| Crystal | Symmetry | System | Method | Remark | Bond-stretching force constant k between Mg and its nearest Ge neighbor [eV/Å²] | Bond-stretching force constant between magnesium and each of its 2nd to 4th closest germanium atoms [eV/Å²] |
|---|---|---|---|---|---|---|
| zinc-blende GeSi | No. 216 | magnesium substitutional on silicon, ordered structure, neutral charge state, 2 unpaired electrons | r²SCAN | rough, as its electronic state depends on the k-points; sensitive to a small gap between the defect's levels | 6.4 | 3.8 |